* SbY2, (001)-oriented slab, approximately 8 Å thick, with Sc on the outermost Y sites: r²SCAN density of states within about 0.2 eV of the Fermi level 0.973 states/eV per atom
* trigonal NO2Tl (P3121), (10-10) surface plane, 11.1 Å slab: r2SCAN+rVV10 ionization energy 5.46 eV
* trigonal Ga2Mg3PdY3 (P31m), neutral antisite Mg on the Ga sublattice, 27-atom simulation cell: OFR2 density of states within about 0.4 eV of the Fermi level 0.734 states/eV per atom
* trigonal Co2IrTi3 (P-3m1), (10-10) surface plane, 11.0 Å slab: GGA-PBEsol net magnetic moment 0.12 μB/atom
* Cd5SSe4 (I-4m2), (100) surface, 6.4 Å film: HSE theoretical band gap 2.33 eV
* tetragonal Al4CuMo (P4/mmm), Co-on-Cu substitution, substitution level 1/4: r²SCAN substitution energy 0.12 eV
* YP5 (P21/m), (001) surface, 15.5 Å film: GAM theoretical band gap 0.00 eV
* tetragonal CaIn5Zn (P4/mmm): SG4 density of states within about 0.4 eV of the Fermi level 0.426 states/eV per atom